DFT results

1. C54 RuAl2, molybdenum replacing ruthenium, 1 out of 8: r2SCAN (remark: doubtful: the moment doesn't fit the electron count, so bands are partly filled on this k-mesh) theoretical ε(lowest unoccupied) − ε(highest occupied) 0.000 eV